First-principles data

r²SCAN+rVV10 predicts that a cluster of 2 Cu atoms on the 2×1-reconstructed Si(100) surface with one H adsorbed on each dimer atom (lowest-lying isomer found, unreacted with the support) (remark: this method missed its lab check) has an energy per atom relative to the bulk metal of 1.59 eV and a cohesive energy per atom of the adsorbed cluster, including its bonding to the surface, vs. free atoms (positive = bound) of 2.55 eV.